Calculated properties

Q: What does the study of adsorption in HSE06 (starting from r2SCAN's structures) give for RuIr3Sn8(111) surface (Pm-3m)?
A: The adsorption energy of C by HSE06 is 3.81 eV, the adsorption energy of CH3 by HSE06 is 0.94 eV and the adsorption energy of C less that of CH3 by HSE06 is 2.87 eV.

Task: estimate the r2SCAN meta-GGA result for TaV2ZnC2 (P6_3/mmc).
Answer: magnetic moment 0.0 μB/atom

Q: What does r2SCAN meta-GGA give for YHf2ZrN4 (R-3m)?
A: The bulk modulus is 246 GPa.

Q: What does r2SCAN meta-GGA give for a (001) slab of TiSi (titanium monosilicide) (Cmcm)?
A: The work function is 4.0 eV.

Q: What does r2SCAN+rVV10 give for InGeAsO6 (P321)?
A: The formation energy is -1.7 eV/atom.

Q: What does r2SCAN meta-GGA give for Chevrel-phase LaMo6Se8 (remark: the magnetic order is undecided)?
A: The largest atomic moment is 0.06 μB, the magnetisation is 0.02 T and the size of the spin polarisation at Fermi level is 14 %.

Q: What does r2SCAN meta-GGA give for K3BaTcSb3F24(110) surface (Pmm2)?
A: The surface energy is 0.5 J/m2.

Q: What does the study of adsorption in HSE06+D4 (starting from r2SCAN's structures) give for NaCuS(11-24) surface (P6_3/mmc)?
A: The adsorption energy of CO by HSE06+D4 is -0.62 eV.

Q: What does RPBE give for Pd3SnGeSb(001) surface (Pnma) (slab: large)?
A: The adsorption energy of H by RPBE is 0.23 eV, the adsorption energy of CO by RPBE is -0.57 eV and the adsorption energy of H less that of CO by RPBE is 0.80 eV.

Task: estimate the r2SCAN+rVV10 result for ordered Mg0.5Zn1.5GaSbN4 (P1).
Answer: formation energy -0.3 eV/atom

Q: What does r2SCAN meta-GGA give for LaAlGe3O9 (R-3)?
A: The calculated least direct gap is 3.09 eV.

Q: What does r2SCAN meta-GGA give for Ta2FeOsAl2(010) surface (Cmcm)?
A: The surface energy is 2.6 J/m2.

Q: What does r2SCAN meta-GGA give for body-centered cubic silver phosphate(110) surface?
A: The adsorption energy of H on an anion is -0.06 eV.

Q: What does r2SCAN meta-GGA give for La3Co4Si2B2Br (I-4m2)?
A: The formation energy is -0.7 eV/atom.

Task: estimate the r2SCAN meta-GGA result for RhTi2Te4 (C2/m).
Answer: volume 24 Å³/atom

Task: estimate the r2SCAN+rVV10 result for RbSr6N12 (I4/mmm).
Answer: formation energy -0.6 eV/atom

Task: estimate the r2SCAN+U result for CaY2Co2Si3O12 (I41/acd) (remark: the magnetic order is undecided).
Answer: magnetic moment 0.0 μB/atom

Q: What does PBEsol against the same mixture relaxed again give for Hf4TlGaPbN2 (Pmn2_1) (compare: mixture)?
A: The energy in PBEsol above the mixture of its competing phases is 87 meV per atom.

Task: estimate the r2SCAN meta-GGA result for MgRh2Ga (P6_3/mmc).
Answer: bulk modulus 142 GPa

Task: estimate the r2SCAN meta-GGA result for G-phase Zr6Pd16Si7(111) surface.
Answer: surface energy 1.9 J/m2

Q: What does r2SCAN+rVV10 give for Pb3Ir2S3 (R-3)?
A: The formation energy is -0.3 eV/atom.

Q: What does the study of a defect (r2SCAN, against HSE06's band edges) give for substitutional Si on the P site in GaAl2P3 (Cmc2_1)?
A: The defect's formation energy in mid-gap, under the growth that favours it is 0.97 eV.

Task: estimate the r2SCAN meta-GGA result for GdBiO3 (P4_2/m).
Answer: volume 18 Å³/atom

Q: What does RPBE give for Ni9Si2As(0001) surface (P-3m1) (slab: large)?
A: The adsorption energy of H2O by RPBE is -0.10 eV, the adsorption energy of NH3 by RPBE is -0.56 eV and the adsorption energy of H2O less that of NH3 by RPBE is 0.46 eV.

Q: What does r2SCAN meta-GGA give for IrPd12Pt12Cu7 (P4/mmm)?
A: The density is 15.39 g/cm³, the energy above competing phases is 22 meV/atom and the states at Fermi level is 0.98 per eV per atom.

Task: estimate the r2SCAN meta-GGA result for GaBAs2 (I-42d).
Answer: magnetic moment 0.0 μB/atom

Task: estimate the r2SCAN meta-GGA result for Nd2Os3B5(100) surface (C2).
Answer: work function 3.0 eV

Q: What does r2SCAN meta-GGA give for NiPt2Te2 (R-3m)?
A: The bulk modulus is 134 GPa.

Task: estimate the PBEsol-1/2 result for wurtzite beryllium selenide (P6_3mc).
Answer: excess of the least direct gap over the band gap in PBEsol-1/2 0.58 eV

Q: What does r2SCAN meta-GGA give for pyrite-type palladium(II) fluoride(110) surface?
A: The surface energy is 0.8 J/m2.

Task: estimate the r2SCAN meta-GGA result for KMg2(BF4)F4 (P21/m).
Answer: bulk modulus 36 GPa

Q: What does r2SCAN meta-GGA give for P2O3 (phosphorus trioxide) (P2_1)?
A: The electronic permittivity by r2SCAN is 3.93.